When YRu3Si2 (space group P6/mmm, hexagonal) is calculated with revPBE, the enthalpy of formation is -0.63 eV/atom.

We ran GGA-PBEsol on LiAlGe (space group F-43m) and found that its enthalpy of formation is -0.29 eV/atom.

When NiSiC (space group F-43m) is calculated with DFT-LDA, the enthalpy of formation is 0.79 eV/atom.

When ScAl3C3 (space group P63/mmc) is calculated with PW91 (remark: doubtful: it includes the strain energy of another functional's geometry), the enthalpy of formation is -0.44 eV/atom.

We ran GGA-PBE on ZrSiC2 (space group P63mc, hexagonal) and found that its enthalpy of formation is -0.04 eV/atom.

When InB3N3As (space group Pmm2, orthorhombic) is calculated with MACE-MPA-0+D3(BJ) (machine-learned potential) (remark: doubtful: it relaxed to a cell whose proportions differ from the given one's by over 8%), the enthalpy of formation is -0.04 eV/atom.

When BiNbC2 (space group P3m1) is calculated with DFT-LDA (remark: doubtful: it includes the strain energy of another functional's geometry), the enthalpy of formation is 0.82 eV/atom.

When ordered Sn0.5Ge0.5 (space group P2/c, monoclinic) is calculated with r²SCAN, the enthalpy of formation is 0.27 eV/atom.

When LuAlGa2O6 (space group Cm) is calculated with GGA-PBEsol, the enthalpy of formation is -2.53 eV/atom.

We ran r²SCAN on Ti4Co7Ge6 (space group Im-3m) and found that its enthalpy of formation is -0.44 eV/atom.

When TiPt2NiSi4 (space group Pm, monoclinic) is calculated with DFT-LDA (remark: doubtful: it includes the strain energy of another functional's geometry), the enthalpy of formation is -0.59 eV/atom.

When ordered PbSe0.5Te0.5 (space group Pmc21, orthorhombic) is calculated with SCAN (remark: doubtful: it includes the strain energy of another functional's geometry), the enthalpy of formation is -0.42 eV/atom.